Computed values

Calculations on a vacancy–vacancy defect pair (V_C–V_C) in carbon in Fd-3m (charge -1, spin 1/2, about Cs symmetry, nucleus: C with 4 C at 1.54 to 1.55 Å, 2.46 Å from the atom with the most spin, mean of 2 alike) with PBEsol on HSE06 geometries (remark: may be spin-contaminated) yield an A_iso(¹³C) of 19.1 MHz, a b(¹³C) (where A∥ = a + 2b) of 2.55 MHz and a Voronoi spin population of the atom of 0.020 electrons.
With DFT (PBEsol), we obtain for the polar Pca2₁ phase of Hf0.5Zr0.5O2 with 6.25 cat.% Lu and compensating vacancies on 1.56% of O sites ((001) thin film, in-plane biaxial strain +2%, one Hf15Zr15Lu2O63 quasirandom supercell, homogeneous ferroelectric switching with the path passing through the tetragonal polymorph) (remark: not checked against measurements; the tetragonal structure is no minimum here, so the path may pass by others) an end-point energy difference of the switching path (final minus initial) at fixed dopant arrangement of 9.2 meV per formula unit and a half the switched polarization along c of 43.4 μC/cm².
Calculations on the V_N + 2H defect close to the Al2O3/GaN(0001) interface (0.9 Å into the GaN from its (000-1) nitrogen-face interface with Al2O3 (interface 2)) with TASK (remark: one site in one model; one charge is only metastable; the same calculation in HSE06 missed its lab check) yield an E(+1/0) − E_V, with E_V of GaN of 3.21 eV.
Calculations on a vacancy–fluorine defect pair (V_O–F_O) in cubic scandium(III) oxide in Ia-3 (charge +1, atom: F with 4 Sc at 2.18 to 2.30 Å and 5 O at 2.69 to 2.75 Å, part of the defect) with r2SCAN ΔSCF (remark: such values missed their lab check, which had only other elements) yield a ΔE_B(F 1s) relative to F_O (q = +1) of -0.10 eV, a F 1s BE shift due to initial-state effects, relative to the F-on-O defect at q = +1 of -0.04 eV and a final-state component of the F 1s CLS (vs. F_O with q = +1) of -0.06 eV.
With HISS, we obtain for Ga on P's site in zinc-blende GaP in F-43m (net spin 2 μB at charge 0 and 1 μB at charge -1) (remark: the spin is unsure; this method missed its lab check) an acceptor level (0/-1) above E_v of 1.01 eV and an acceptor level (0/-1) below E_c of 1.53 eV.
Calculations on the gas-phase protolysis Ru(MeCp)2 + N2H4 → Ru(NH2NH)(MeCp) + MeCpH (MeCpH: 1-methylcyclopentadiene) with ωB97X-D3(BJ) yield a reaction entropy change ΔS at 298 K and a pressure of 1 bar of 48.5 J/(mol K) and a zero-point energy correction to the reaction enthalpy of -6.5 kJ mol⁻¹.
With rev-vdW-DF2, we obtain for the reaction Pt(PF3)* → Pt* + PF3* on Si-terminated PtSi(011) (axes b < a < c) precovered with 12.7 Pt per nm² (surface cell area 1.58 nm²) (remark: this method missed its lab check on clean surfaces' barriers; the surface itself rearranges; the layer rearranges into a lower form than its reference; an adsorbed state may be short-lived; the layer has a lower arrangement that the search missed; the barrier may be far too high, as the path may not begin at the reactant's lowest pose; counts from the reactant's rearranged layer; the top may be too high, as its layer is in a higher form than the reactant's; the layer is metastable; only an estimate, as no saddle converged) an E_a from the adsorbed reactant of 0.63 eV.
Calculations on a surface F atom (bonded to Al; 0.1 Å below the adsorbate-free surface's top heavy atom; one of 4 alike) beside intact adsorbed TiCl4 on AlN(0001), with three F for every four top Al atoms (coverage 1.00 per nm²) with r2SCAN+rVV10 (remark: the slab has an unscreened polarization field; a bond of the surface opens) yield a r(F-Al) of 1.65 Å.
Calculations on H2O adsorbed on ethylbenzene-precovered Ru(10-15) (1.8 PhEt/nm²) (1.69 nm² cell, PhEt: ethylbenzene) with rev-vdW-DF2 yield a nearest-neighbour O_ads–Ru_surf distance of 2.32 Å and an O–H bond length in the adsorbate of 0.99 Å.
With r2SCAN meta-GGA, we obtain for diamond (Fd-3m structure) in which boron substitutes for 3.12% of the carbon atoms (5.5×10²¹ impurities per cubic centimeter) (neutral dopants arranged periodically, fixed undoped r2SCAN cell, without spin-orbit interaction) (remark: not checked against measurements) a number of valence-band holes per acceptor of 1.
Calculations on diffusion of interstitial manganese in molybdenum hemicarbide in Pbcn (cell edges ordered a < c < b) with optB86b-vdW on r2SCAN geometries (remark: not checked against measurements; a lower path may be missing) yield a migration energy along [001] of 0.95 eV, an activation energy for migration in three dimensions of 0.95 eV and a transition-state solution energy of Mn, highest saddle, vs. elemental bulk Mn of 4.60 eV.
With rev-vdW-DF2, we obtain for the decomposition of CoCl2* to CoCl* + Cl* over Al/Co-terminated CoAl(110) in the presence of coadsorbed C2H5 (5.5 nm⁻²) (surface cell area 0.91 nm²) (remark: this method missed its lab check on clean surfaces' barriers; the program warned about an electronic state; the layer rearranges into a higher form than its reference, and a lower one may exist; the saddle has no imaginary mode on a rigid slab; the search may have missed a lower arrangement of the layer) a reverse barrier height, E_b,rev, from products at infinite separation on the surface of 1.18 eV.